Simulation summary

With DD-PBE0 on HSE06 geometries, we obtain for a Ca atom occupying an Al lattice site neighboring an Y atom occupying an Al lattice site in α-Al2O3 (charge 0, spin 1/2, about C1 symmetry) a net spin on all the Al atoms of -0.02 electrons, a net spin on all the Ca atoms of 0.00 electrons, a net spin on all the O atoms of 1.01 electrons and a net spin on all the Y atoms of 0.01 electrons.
With DD-PBE0 on HSE06 geometries, we obtain for a Ru atom occupying an Al lattice site in AlN (charge -2, spin 3/2, about C3v symmetry, nucleus: Al with 4 N at 1.82 to 1.91 Å, 3.27 Å from the atom with the most spin, mean of 3 alike) (remark: the isotropic part lacks core polarization) an isotropic ²⁷Al hyperfine coupling a of 2.36 MHz and an axial ²⁷Al hyperfine coupling b (A∥ = a + 2b) of 0.42 MHz.
With transition-state theory on HSE06-D3(BJ)//r2SCAN+rVV10, we obtain for the reaction O-SiH2Me* + H2O → O-SiHMe(OH)* + H2 (co-reactant's ligand exchange; following O-H* + SiH3Me → O-SiH2Me* + H2; the grafted Si is bonded to one O of the surface) on amorphous SiO2 with 4.1 OH per nm² (1.45 nm² cell) (remark: r2SCAN+rVV10 missed its lab check on barriers; one patch of a glass that a learned potential made) a log10 of the rate of crossing the barrier in s⁻¹ (from the gas at 1 Torr, per free site, 100 °C) of -8.3, a log10 of the rate of crossing the barrier in s⁻¹ (from the gas at 1 Torr, per free site, 200 °C) of -6.5, a log10 of the rate of crossing the barrier in s⁻¹ (from the gas at 1 Torr, per free site, 300 °C) of -5.4, a log10 of the rate of crossing the barrier in s⁻¹ (from the gas at 1 Torr, per free site, 400 °C) of -4.5, a log10 of the rate constant of crossing the barrier in s⁻¹ (from the adsorbed state, 100 °C) of -5.3 and a log10 of the rate constant of crossing the barrier in s⁻¹ (from the adsorbed state, 200 °C) of -1.9.
Calculations on an O atom (bonded to 2 In and 1 Ga; 2.66 Å from the defect) at an O vacancy (charge 0; the missing O was bonded to 2 In, 1 Ga and 1 Zn; nearest metals Ga at 1.4 Å, In at 2.0 Å, In at 2.2 Å, Zn at 2.6 Å and Ga at 3.2 Å) in In-Ga-Zn oxide (amorphous, 3:1:1 metal atomic ratio) with r²SCAN (remark: such values missed their lab check; a learned potential made the glass; it may ionize in a larger cell) yield a quadrupole coupling C_Q of ¹⁷O of 5.35 MHz and a field-gradient asymmetry η of 0.27.
With r²SCAN, we obtain for an In atom (neighbours O at 2.11, 2.18, 2.20, 2.21, 2.33 and 2.49 Å; nearest metal Ga at 3.11 Å; 4.25 Å from the defect) at an O vacancy holding one H (charge 0; as H on metal; the missing O was bonded to 2 In and 1 Ga; nearest metals Ga at 1.9 Å, In at 2.3 Å, Zn at 2.7 Å, In at 2.7 Å and In at 3.6 Å) in amorphous InGaZnO4 (cooled at 270 K/ps) (remark: not checked against measurements; a learned potential made the glass; it may ionize in a larger cell; this method's Ga and In couplings were 30 to 70% too small in two measured radicals; the isotropic part lacks core polarization; this form is never the stable one in HSE06) an isotropic ¹¹⁵In hyperfine coupling of 216 MHz, a principal ¹¹⁵In hyperfine value (smallest in size) of 213 MHz, a principal ¹¹⁵In hyperfine value (middle in size) of 213 MHz and a principal ¹¹⁵In hyperfine value (largest in size) of 221 MHz.
Calculations on a Mo atom occupying a Ga lattice site in beta-Ga2O3 (C2/m, #12) (on the Ga site with 6 O neighbours at a mean 2.00 Å, net spin 2 μB at charge +1 and 3 μB at charge 0) with DD-r2SCAN (remark: the host also self-traps holes; such values missed their lab check) yield an emission width at 0 K (hole capture at charge 0) of 0.57 eV.
Calculations on polar orthorhombic (Pca21) ZrO2 with Y on 6.25% of the cation sites and Mo on 3.12% of the cation sites (stress-free, one quasi-random Zr29Y2MoO64 cell) with r2SCAN+rVV10 yield a density of 5.992 g/cm³ and an effective polar phonon frequency of 295 cm-1.
Calculations on polar orthorhombic (Pca21) Hf0.5Zr0.5O2 with Ti on 12.5% of the cation sites ((111) film at +2% biaxial strain, one quasi-random Hf14Zr14Ti4O64 cell, uniform polarization reversal with oxygen crossing the cation planes, through Pbcm) with HSE06 on r2SCAN+rVV10 geometries (remark: not checked against measurements) yield a switching barrier of 182.5 meV per formula unit.
Calculations on Ru on Al's site in Al8SbAs7 (F-43m) (an ordered alloy, on the 16e site with 3 As + 1 Sb neighbours at a mean 2.49 Å) with r2SCAN with HSE06 band edges (remark: less sure for a partly filled d or f shell) yield a transition level above valence band (+1/0) of 0.90 eV, a transition level below conduction band (+1/0) of 0.76 eV, a transition level above valence band (0/-1) of 1.43 eV and a transition level below conduction band (0/-1) of 0.23 eV.
Calculations on an additional Cl atom in a-W2C (in one cell, at the highest saddle of the easiest endless path, with nearby atoms W 2.38, W 2.39, W 2.41, W 2.43, C 2.55, C 2.55, C 2.60, W 2.82 Å away, without zero-point energy) with RPBE on rescaled r2SCAN geometries (remark: not checked against measurements; a most stable site has a host atom moved to another place, and a lower one may have been missed; for H in metallic glasses such barriers are mostly above the measured ones; a learned potential made the glass) yield an activation energy of diffusion of 3.03 eV.
Calculations on Zn_6 cluster on monolayer WS2 (lowest flat-lying form) with r2SCAN+rVV10 yield a shortest Zn-Zn distance within the cluster of 2.54 Å, a shortest distance to a surface S atom of 2.99 Å, a net Bader charge on the cluster of 0.51 e, a net Hirshfeld spin moment on the cluster of 0.0 μB and an adhesion energy against the free cluster frozen in this shape (positive if bound) of 1.79 eV.
With r²SCAN, we obtain for an In atom (neighbours O at 2.07, 2.15, 2.17 and 2.28 Å; H at 1.80 Å; nearest metal Ga at 2.95 Å; 1.8 Å from the defect) at an O vacancy holding one H (charge 0; as H on metal; the missing O was bonded to 1 In and 2 Ga; nearest metals Ga at 1.7 Å, In at 1.9 Å, Ga at 2.3 Å, Ga at 3.3 Å and In at 3.4 Å) in In-Ga-O in the amorphous phase (In:Ga at. ratio 1:5) (remark: a learned potential made the glass; this form is never the stable one in HSE06) a net s spin on the atom (in its PAW sphere) of -0.012 electrons, a net p spin on the atom (in its PAW sphere) of 0.024 electrons and a net d spin on the atom (in its PAW sphere) of 0.019 electrons.